Calculated properties

gas-phase dissociative ionization e⁻ + Ru(allyl)(CO)3 → Ru(CO)3⁺ + allyl + 2 e⁻; PBE0-D3(BJ)//ωB97X-D3(BJ) (remark: not checked against measurements); thermochemical reaction threshold ΔE(0 K) 10.05 eV
product complex of the gas-phase ligand exchange Ir(acac)(cod) + Si2H6 → IrH(cod) + CH3C(O)CHC(CH3)OSiH2SiH3, singlet; acac: acetylacetonate, cod: 1,5-cyclooctadiene; PW6B95-D3(BJ)//ωB97X-D3(BJ) (remark: not checked against measurements); enthalpy relative to the separated reactants at 298 K -86.0 kJ/mol